Simulation summary

chalcopyrite CuInSe2 (space group I-42d)
functional: DFT-PBEsol
remark: doubtful: it includes the strain energy of another functional's geometry
energy of formation: -0.39 eV per atom
lab value: formation enthalpy = -200 kJ/mol

(0001)-oriented hcp Al surface (space group P6_3/mmc, No. 194), thickness t = 11.7 Å
functional: DFT-PBE
mean distance to the nearest neighbour: 2.855 Å
distance between the film's outermost nuclei: 9.545 Å
shortest distance between two atoms: 2.855 Å

tetragonal Mo3B2 (space group P4/mbm, No. 127), Ga_B defect, 1 out of 12
functional: DFT-r2SCAN
substitution energy: 2.07 eV

(1 0 0)-oriented orthorhombic Y2Ni2Ge surface (space group Immm, No. 71), thickness t = 4.1 Å
functional: DFT-r2SCAN
surface energy: 1.37 J/m²

CdHg4S5 (space group Imm2), (100) surface, 8.3 Å film
functional: DFT-PBEsol
ionization potential: 5.63 eV

(1 0 0)-oriented tetragonal IrO2 surface (space group P4_2/mnm, No. 136), thickness t = 4.5 Å
functional: DFT-PBE
remark: doubtful: it includes the strain energy of another functional's geometry
surface energy: 1.73 J/m²

hexagonal ordered Ta0.25Nb0.75C (space group P-6m2, No. 187)
functional: DFT-PBEsol
lattice constant a: 3.673 Å
lattice constant c: 8.798 Å

zincblende InSb, neutral V_Sb defect, supercell of 32 atoms, under indium-rich conditions
functional: DFT-r2SCAN
defect formation energy: 2.46 eV